Computed values

1. bilayer of α-In2Se3 (fourfold side down) on α-In2Se3 (fourfold side up) midway between AcBbA BcCaB and AcBbA CaAbC stacking, under a vertical pressure of 4 GPa, sites lettered from the bottom, anions in capitals: optB86b-vdW (remark: not checked against measurements; a layer's own planes slip at some shifts, so it may keep its form only by symmetry; sensitive to the choice of valence shells) energy (enthalpy) relative to AcBbA BcCaB stacking 66.61 meV per unit cell, interlayer gap Δz between the interfacial atomic planes 2.692 Å